Calculated properties

Q: What does DFT (LDA) give for a neutral vacant S site (site 3 of 3) in S3 Sn2 Te1 (space group P3m1) (24-atom supercell, elemental reference states) (remark: doubtful: it includes the strain energy of another functional's geometry)?
A: The defect formation energy is 1.8 eV.